First-principles data

| crystal | symmetry | case | functional | work function [eV] |
|---|---|---|---|---|
| Ba₂CaRuO₆(111) surface | Fm-3m, #225 | top layer Ba, then 3 O | r²SCAN | 4.28 |